First-principles data

1. Pt1 Se1 Sn1(0 1 0) surface in Pca2<sub>1</sub>: r²SCAN+rVV10 ionisation energy 5.53 eV
2. Ag3 Ge3 P6 Si1 Sn1(0 1 0) surface in Cm: r²SCAN+rVV10 (remark: may be polar) surface energy σ 1.03 J m-2
3. Cu2Ta4O11 in C2/c, temperature: 300: Boltzmann equation in PET-OMat, on a structure that the potential relaxed and DFT didn't κ<sub>C</sub>/(κ<sub>P</sub> + κ<sub>C</sub>) at 300 K (phonon BTE, ML potential) 24.27 %, Γ<sub>4ph</sub>/Γ<sub>total</sub> of heat-carrying modes (300 K, BTE, ML potential) 8.0 %, Λ<sub>50</sub> at 300 K (phonon BTE, MLIP) 7.8 nm, 300 K lattice thermal conductivity (LTC) along a from the Peierls–Boltzmann equation using a machine-learned potential 2.08 W/m·K, lattice thermal conductivity along the b axis at 300 K from the Boltzmann transport equation with a machine-learning potential 1.98 W/m·K, MLIP-based BTE lattice thermal conductivity along c at 300 K 3.44 W/m·K
4. 3R-AgScO<sub>2</sub>, start: r²SCAN: G0W0 from r²SCAN lowest direct r2SCAN+G0W0 bandgap 4.35 eV, r2SCAN-based G0W0 direct–fundamental gap difference 0.64 eV